Simulation summary

Calculations on the (010) surface of Ni2Ge (space group Pnma) (7.6 Å film) with PET-OMat-S (machine-learned potential) yield a specific surface energy of 1.57 J m⁻².
Calculations on the (010) surface of alpha-SnS (space group Pnma) (8.1 Å film) with DFT (PBE) yield a specific surface energy of 0.32 J m⁻².
Calculations on the (10-10) surface of Al6SbAs5 (space group P31m) (12.2 Å film) with DFT (PBE) (remark: doubtful: it includes the strain energy of another functional's geometry) yield a specific surface energy of 0.66 J m⁻².
With DFT (PBE), we obtain for the (001) face of galena (lead(II) sulfide) (space group Fm-3m, no. 225) (15.0 Å film) a specific surface energy of 0.19 J m⁻².
With PBE+U, we obtain for tetragonal zircon BVO(110) surface (space group I4_1/amd, no. 141) (7.8 Å film) a specific surface energy of 0.53 J m⁻².
Calculations on Zn2NbZr(010) surface (space group Amm2, no. 38) (6.3 Å film) with optB88-vdW (remark: doubtful: it includes the strain energy of another functional's geometry) yield a specific surface energy of 1.89 J m⁻².
With MACE-MPA-0+D3(BJ) (machine-learned potential), we obtain for the (11-20) surface of Cd2AsCl (space group P3m1) (9.0 Å film) a specific surface energy of 0.25 J m⁻².
Calculations on half-Heusler PbAuY(110) surface (7.1 Å film) with PET-MAD-S 1.6 (machine-learned potential) yield a specific surface energy of 1.07 J m⁻².